Hf5Ga (Cmmm, No. 65) was studied in HSE06, where its density of states within about 0.2 eV of the Fermi level equals 0.774 states/eV per atom.
Within r2SCAN, the (110) surface of Mg3ZnAl (C2/m, No. 12) (8.3 Å slab) is found to have a density of states within about 0.2 eV of the Fermi level of 0.436 states/eV per atom.
The (001) surface of fcc Al (6.0 Å slab) was studied in LDA, where its density of states within about 0.2 eV of the Fermi level equals 0.442 states/eV per atom.
The (110) surface of Pt3CuAl2 (P4/mmm, No. 123) (6.0 Å slab) was studied in r2SCAN (remark: doubtful), where its density of states within about 0.2 eV of the Fermi level equals 0.457 states/eV per atom.
Within LDA, the (100) surface of TaNbSn (I4mm, No. 107) (12.3 Å slab) is found to have a density of states within about 0.2 eV of the Fermi level of 0.690 states/eV per atom.
The (100) surface of Ti3B4 (Immm) (6.0 Å film) was studied in r2SCAN, where its density of states within about 0.2 eV of the Fermi level equals 0.519 states/eV per atom.
The (010) surface of Ta4Pd (Fmmm, No. 69) (9.0 Å slab) was studied in HSE06, where its density of states within about 0.2 eV of the Fermi level equals 0.779 states/eV per atom.
The (10-10) surface of Sr3AuIn3Ge2 (P-62m, No. 189) (6.5 Å slab) was studied in PBEsol, where its density of states within about 0.2 eV of the Fermi level equals 1.070 states/eV per atom.
Within HISS, a (100) slab of BaZnAl3 (roughly 13 Å in thickness, outermost Zn sites occupied by Cd) (remark: doubtful) is found to have a density of states within about 0.2 eV of the Fermi level of 0.357 states/eV per atom.
Within MVS, the (100) surface of SrTaIr (P4/nmm, No. 129) (11.3 Å slab) is found to have a density of states within about 0.2 eV of the Fermi level of 0.882 states/eV per atom.
The (110) surface of MnFe3PtNi3 (P4mm, No. 99) (9.2 Å slab) was studied in PBEsol, where its density of states within about 0.2 eV of the Fermi level equals 0.860 states/eV per atom, its spin polarisation near the Fermi level equals -47.15 % and its largest spin moment on one atom equals 3.889 μB.
The (110) surface of YZrN2 (P4/mmm, No. 123) (9.4 Å slab) was studied in r2SCAN, where its density of states within about 0.2 eV of the Fermi level equals 0.172 states/eV per atom.
The (100) surface of PrMn2Ge2 (I4/mmm, No. 139) (3.9 Å slab) was studied in r2SCAN, where its density of states within about 0.2 eV of the Fermi level equals 0.798 states/eV per atom, its spin polarisation near the Fermi level equals 83.44 % and its largest spin moment on one atom equals 4.037 μB.
The (111) surface of VCr (Fd-3m, No. 227) (10.0 Å slab) was studied in MS-B86bl, where its density of states within about 0.2 eV of the Fermi level equals 1.131 states/eV per atom.
Hf2VC3 (I4/mmm, No. 139) was studied in PBEsol, where its density of states within about 0.2 eV of the Fermi level equals 0.378 states/eV per atom, its shear modulus (Hill average) equals 190.7 GPa, its Young's modulus (Hill average) equals 459.3 GPa, its elastic constant C11 equals 502.0 GPa, its elastic constant C12 equals 159.5 GPa and its elastic constant C13 equals 106.5 GPa.
The (010) surface of Ca2YAu2AgIn3 (Amm2, No. 38) (13.5 Å slab) was studied in PBEsol (remark: doubtful), where its density of states within about 0.2 eV of the Fermi level equals 0.665 states/eV per atom.
Within LDA, a (100) slab of TiFePt2 (~8 Å slab cut parallel to {110} of the tetragonal parent structure, with Ru occupying the outermost Fe sites) is found to have a density of states within about 0.2 eV of the Fermi level of 0.987 states/eV per atom, a spin polarisation near the Fermi level of -21.01 % and a largest spin moment on one atom of 2.405 μB.
Y2Ge3 (Immm, No. 71) was studied in r2SCAN+SOC, where its density of states within about 0.2 eV of the Fermi level equals 0.335 states/eV per atom.
Within PBEsol, the (11-20) surface of FeCo4Ni (P3m1, No. 156) (4.9 Å slab) is found to have a density of states within about 0.2 eV of the Fermi level of 1.233 states/eV per atom, a spin polarisation near the Fermi level of -70.19 % and a largest spin moment on one atom of 2.901 μB.
Within HSE06, the (100) surface of PdZn3 (I4/mmm, No. 139) (5.7 Å slab) is found to have a density of states within about 0.2 eV of the Fermi level of 0.279 states/eV per atom.
Within PBEsol, the (110) surface of Hf3Cr2N5 (I4/mmm, No. 139) (8.8 Å slab) is found to have a density of states within about 0.2 eV of the Fermi level of 0.251 states/eV per atom and a largest spin moment on one atom of 2.934 μB.
Cu4Zn5 (I4/mmm, No. 139) was studied in OFR2, where its density of states within about 0.2 eV of the Fermi level equals 0.215 states/eV per atom.
Hf2WSi2 (P4/mbm, No. 127) was studied in r2SCAN+rVV10+SOC, where its density of states within about 0.2 eV of the Fermi level equals 0.230 states/eV per atom.
The (10-10) surface of CaScSe2 (R-3m, No. 166) (3.4 Å slab) was studied in r2SCAN+SOC, where its density of states within about 0.2 eV of the Fermi level equals 0.764 states/eV per atom.